1. interstitial oxygen near the interface between amorphous Al$_2$O$_3$ and the underlying amorphous InGaZn$_4$O$_7$, 5.7 Å into the amorphous InGaZn4O7 from interface 1, bonded to 1 Ga + 2 Zn at charge +1, bonded to 3 Ga at charge -2: HISS (remark: one site in one model; shallow levels aren't counted; includes a wider rearrangement of the stack; the defect moves or rebonds away from this site; its depth differs with its charge) stable charge state at the a-InGaZn$_4$O$_7$ VBM 1 e, defect charge state with the Fermi level at the conduction band edge of amorphous InGaZn$_4$O$_7$ -2 e